{"compound": "Sn0.619Cr0.381Se2", "space_group": "P-3m1", "system": "random alloy", "method": "r2SCAN+rVV10", "mixing energy [meV atom⁻¹]": 32.1, "enthalpic interaction parameter [eV per shared site]": 0.408, "total spin moment per atom [μB per atom]": 0.31, "crystallographic density Dx [g cm⁻³]": 5.90, "relative volume deviation from Vegard's law [%]": -1.3}
{"compound": "SrZr0.25Ru0.75O3", "space_group": "#62", "system": "random solid solution", "method": "DFT (r2SCAN)", "mixing energy [meV atom⁻¹]": 0.1, "enthalpic interaction parameter [eV per shared site]": 0.003, "total spin moment per atom [μB per atom]": 0.30, "crystallographic density Dx [g cm⁻³]": 6.19, "relative volume deviation from Vegard's law [%]": 0.0}
{"compound": "La0.5Y0.5PtAl", "space_group": "#62", "system": "random solid solution", "method": "DFT (r2SCAN)", "mixing energy [meV atom⁻¹]": 10.7, "enthalpic interaction parameter [eV per shared site]": 0.128, "crystallographic density Dx [g cm⁻³]": 8.99, "relative volume deviation from Vegard's law [%]": 0.1}
{"compound": "Co2Fe0.5Ta0.5Ga", "space_group": "#225", "system": "random solid solution", "method": "DFT (r2SCAN)", "mixing energy [meV atom⁻¹]": 26.0, "enthalpic interaction parameter [eV per shared site]": 0.415, "total spin moment per atom [μB per atom]": 0.88, "crystallographic density Dx [g cm⁻³]": 10.4, "relative volume deviation from Vegard's law [%]": 0.6}
{"compound": "Gd0.625Y0.375VO3", "space_group": "#62", "system": "random solid solution", "method": "r2SCAN+U", "mixing energy [meV atom⁻¹]": 0.7, "enthalpic interaction parameter [eV per shared site]": 0.015, "total spin moment per atom [μB per atom]": 0.48, "crystallographic density Dx [g cm⁻³]": 6.69, "relative volume deviation from Vegard's law [%]": 0.0}
{"compound": "Sc0.5Mg0.5B2", "space_group": "#191", "system": "random solid solution", "method": "DFT (r2SCAN)", "mixing energy [meV atom⁻¹]": 0.5, "enthalpic interaction parameter [eV per shared site]": 0.006, "crystallographic density Dx [g cm⁻³]": 3.17, "relative volume deviation from Vegard's law [%]": 0.2}
{"compound": "Bi0.2As1.8Te3", "space_group": "#166", "system": "random solid solution", "method": "r2SCAN+rVV10", "mixing energy [meV atom⁻¹]": 3.9, "enthalpic interaction parameter [eV per shared site]": 0.108, "crystallographic density Dx [g cm⁻³]": 6.27, "relative volume deviation from Vegard's law [%]": 2.3}
{"compound": "Nb0.75Ta0.25B2", "space_group": "#191", "system": "random solid solution", "method": "DFT (r2SCAN)", "mixing energy [meV atom⁻¹]": -2.5, "enthalpic interaction parameter [eV per shared site]": -0.040, "crystallographic density Dx [g cm⁻³]": 8.21, "relative volume deviation from Vegard's law [%]": 0.0}
{"compound": "Cu0.746Al0.254", "space_group": "#225", "system": "random solid solution", "method": "DFT (r2SCAN)", "mixing energy [meV atom⁻¹]": -128.6, "enthalpic interaction parameter [eV per shared site]": -0.679, "crystallographic density Dx [g cm⁻³]": 7.38, "relative volume deviation from Vegard's law [%]": -2.2}
{"compound": "CaV0.5Sn0.5O3", "space_group": "#62", "system": "random solid solution", "method": "r2SCAN+U", "mixing energy [meV atom⁻¹]": 23.1, "enthalpic interaction parameter [eV per shared site]": 0.463, "total spin moment per atom [μB per atom]": 0.00, "crystallographic density Dx [g cm⁻³]": 4.94, "relative volume deviation from Vegard's law [%]": 0.5}
{"compound": "Sn0.758Ti0.242Se2", "space_group": "#164", "system": "random solid solution", "method": "r2SCAN+rVV10", "mixing energy [meV atom⁻¹]": 36.2, "enthalpic interaction parameter [eV per shared site]": 0.591, "crystallographic density Dx [g cm⁻³]": 5.62, "relative volume deviation from Vegard's law [%]": 1.2}
{"compound": "LaV0.5Pd0.5O3", "space_group": "#62", "system": "random solid solution", "method": "r2SCAN+U", "mixing energy [meV atom⁻¹]": -27.8, "enthalpic interaction parameter [eV per shared site]": -0.555, "total spin moment per atom [μB per atom]": 0.00, "crystallographic density Dx [g cm⁻³]": 6.50, "relative volume deviation from Vegard's law [%]": 7.8}
{"compound": "Zr0.75Mn0.25O2", "space_group": "#14", "system": "random solid solution", "method": "DFT (r2SCAN)", "mixing energy [meV atom⁻¹]": 67.6, "enthalpic interaction parameter [eV per shared site]": 1.081, "total spin moment per atom [μB per atom]": 0.00, "crystallographic density Dx [g cm⁻³]": 5.70, "relative volume deviation from Vegard's law [%]": -0.1}
{"compound": "MgSe0.378S0.622", "space_group": "#216", "system": "random solid solution", "method": "r2SCAN+rVV10", "mixing energy [meV atom⁻¹]": 5.4, "enthalpic interaction parameter [eV per shared site]": 0.046, "crystallographic density Dx [g cm⁻³]": 2.59, "relative volume deviation from Vegard's law [%]": -0.1}
{"compound": "Ga0.938Mo0.062P", "space_group": "#216", "system": "random solid solution", "method": "DFT (r2SCAN)", "mixing energy [meV atom⁻¹]": 29.0, "enthalpic interaction parameter [eV per shared site]": 0.991, "crystallographic density Dx [g cm⁻³]": 4.19, "relative volume deviation from Vegard's law [%]": 0.2}
{"compound": "Fe0.5Rh1.5O3", "space_group": "R-3c", "system": "random alloy", "method": "r2SCAN+U", "mixing energy [meV atom⁻¹]": 17.6, "enthalpic interaction parameter [eV per shared site]": 0.235, "crystallographic density Dx [g cm⁻³]": 7.28, "relative volume deviation from Vegard's law [%]": 0.3}